InSc5Y2N8 (space group C222), Mg incorporated on the Sc sublattice (Mg_{Sc}) (site 4 of 4), 1 in 10 / DFT (PBEsol) / calculated max. energy gap near E_F: 0.534 eV / calculated energy of the lowest unoccupied state relative to the highest occupied state: 0.000 eV